Simulation summary

When a surface C atom (bonded to 3 H; 1.0 Å below the adsorbate-free surface's top heavy atom) beside reacted atomic F (bonded to the surface, from which CH3 came loose) on amorphous SiO2 with 4.1 Si-CH3 per nm² (coverage 0.69 per nm²) is calculated with PBEsol ΔSCF on r²SCAN+rVV10 geometries (remark: its lab check passed, but had no case like this; one small patch, and a learned potential made the glass; other products may be lower; less sure, as electrons probably drifted into a level that the hole pulls down; about the mean of a spin-split line), the core-level C 1s binding energy (from the vacuum level of the adsorbate-free surface, calibrated to one measured line) is 290.26 eV.